With r²SCAN+U, we obtain for NiCoScF7 [C2221, orthorhombic] a net magnetic moment μ of 0.0 Bohr magnetons per atom.